hexagonal ScPd2Ga in P63/mmc, (10-10) surface plane, thickness t = 11.1 Å by PBEsol => average DOS within approximately ±0.2 eV of the Fermi level 0.653 states/eV per atom